{"compound": "monoclinic BaBi₂", "space_group": "P2₁/m", "method": "PBEsol, at 300 K with vibrations", "PBEsol volume at 300 K including vibrational effects [A^3/atom]": 36.46}
{"compound": "trigonal SrGaSiH", "space_group": "P3m1", "method": "HSE", "computed bandgap energy [eV]": 0.92}
{"compound": "orthorhombic arsenic pentachloride (AsCl₅)", "space_group": "Pmmn", "method": "rev-vdW-DF2", "net magnetic moment μ [μB per atom]": 0.00}
{"compound": "hexagonal YHTe", "space_group": "P-6m2", "system": "temperature: 300, bands: hse06, carriers: electrons, doping: 19", "method": "AMSET (r2SCAN's bands fitted to HSE06's, with spin-orbit coupling)", "AMSET electron mobility along the second-best axis at 300 K [cm² V⁻¹ s⁻¹]": 123, "fraction of electron scattering due to polar phonons in the pure crystal at 300 K [%]": 92, "Fröhlich scattering rate for electrons in the pristine material at 300 K [per ps]": 27.5, "AMSET n-type conductivity at 300 K for n = 10¹⁹ cm⁻³ [S/cm]": 184, "Seebeck coefficient calculated with AMSET at 300 K and an electron concentration of 10¹⁹ cm⁻³ [μV K⁻¹]": -313}
{"compound": "BaMg2Ge2", "space_group": "I4/mmm", "method": "r²SCAN", "spectral bandwidth of optical hyperbolicity [eV]": 0.00, "chroma C*": 2, "perceptual lightness L*": 75, "a* (redness/greenness)": 1, "yellowness (b*)": -1, "lowest plasma energy ħω_p over all polarisations [eV]": 1.98}
{"compound": "orthorhombic Cs₂Pt₃Se₄", "space_group": "Fmmm", "method": "r2SCAN+rVV10", "electron band mass [m_0]": 1.02}
{"compound": "orthorhombic BaAg₂SiTe₄", "space_group": "I222", "method": "r2SCAN+rVV10", "formation energy from the elements [eV per atom]": -0.61}
{"compound": "trigonal Mo₃O₆(BO₃)₂", "space_group": "P31m", "method": "HSE", "computed bandgap energy [eV]": 3.49}
{"compound": "tetragonal ordered ZnSe₀.₅S₀.₅", "space_group": "P-4m2", "method": "HSE", "net magnetic moment μ [μB per atom]": 0.00}
{"compound": "CsTlBr2F2", "space_group": "P4/mmm", "method": "r²SCAN", "formation energy from the elements [eV per atom]": -1.72}
{"compound": "CuAlSi", "space_group": "F-43m", "method": "GGA-PBEsol", "logarithmic average phonon frequency ω_log [meV]": 18.1, "twice the first moment of the Eliashberg function α²F(ω) [meV²]": 183}
{"compound": "rhombohedral Hf₂TiC₂Cl₂", "space_group": "R-3m", "method": "r2SCAN+rVV10", "solar absorptance of a flat surface [%]": 57, "localized surface plasmon resonance quality factor −ε_1/ε_2 at 633 nm": 0.00, "reflectance (633 nm) [%]": 29, "absolute reflectance anisotropy between polarizations at 633 nm [points]": 28}